Formula & Symmetry & System & Method & Remark & Result \\
\hline
VCrP$_{8}$ & C2, No. 5 & at the lattice parameters of TiCrP$_{8}$ & DFT-r2SCAN & doubtful & density of states within about 0.2 eV of the Fermi level 0.138 states/eV per atom; spin polarisation near the Fermi level -23.86 %; largest spin moment on one atom 1.773 μB \\
LaNiO$_{3}$ & Imma, No. 74 & - & DFT-PBEsol & - & density of states within about 0.2 eV of the Fermi level 0.370 states/eV per atom \\
Nb$_{6}$FeBi$_{2}$ & P$\bar{6}$2m, No. 189 & - & HSEsol+SOC & - & density of states within about 0.2 eV of the Fermi level 0.584 states/eV per atom \\
Co$_{3}$CuInSn & P3m1, No. 156 & - & vdW-DF-cx & - & density of states within about 0.2 eV of the Fermi level 0.692 states/eV per atom \\
GeSe & Pmma & - & rev-vdW-DF2 & - & density of states within about 0.2 eV of the Fermi level 0.150 states/eV per atom; mean Fermi velocity 4.887 10⁵ m/s \\
Mg$_{5}$PdIn$_{2}$ & I4/mmm, No. 139 & (001) plane strained biaxially by +0.5% & DFT-PBEsol & doubtful & density of states within about 0.2 eV of the Fermi level 0.332 states/eV per atom \\
cherepanovite (RhAs) & - & - & MGGAC & - & density of states within about 0.2 eV of the Fermi level 0.409 states/eV per atom \\
FePt$_{4}$Zn & P4/mmm, No. 123 & - & DFT (LDA) & - & density of states within about 0.2 eV of the Fermi level 0.655 states/eV per atom; spin polarisation near the Fermi level -3.73 %; shear modulus (Hill average) 93.15 GPa; Young's modulus (Hill average) 249.4 GPa; elastic constant C11 440.6 GPa; elastic constant C12 140.6 GPa \\
Hf2FeCu & P4/mmm & - & AM05 & - & density of states within about 0.2 eV of the Fermi level 0.798 states/eV per atom; mean Fermi velocity 2.938 10⁵ m/s \\
Pd$_{6}$NiBi & P4/mmm, No. 123 & under uniaxial strain of +2% in the [001] direction, other dimensions fixed & MS-B86bl & - & density of states within about 0.2 eV of the Fermi level 1.252 states/eV per atom; spin polarisation near the Fermi level -50.67 %; largest spin moment on one atom 1.144 μB \\
NbSnS2Se2 & P-3m1 & +1% biaxial strain in the (0001) plane, other dimensions held & r2SCAN+D3(BJ) & - & density of states within about 0.2 eV of the Fermi level 0.372 states/eV per atom; energy relative to the unstrained cell 2.265 meV/atom; mean in-plane stress, positive in tension 1.700 GPa \\
Mg$_{6}$BiSbN & F$\bar{4}$3m, No. 216 & (001) plane strained biaxially by +3% & DFT (LDA) & - & density of states within about 0.2 eV of the Fermi level 0.330 states/eV per atom \\